{"compound": "Si4CSnGe2", "space_group": "Cm", "method": "MACE-MPA-0 (machine-learned potential)", "V/N [Å³/atom]": 19.8}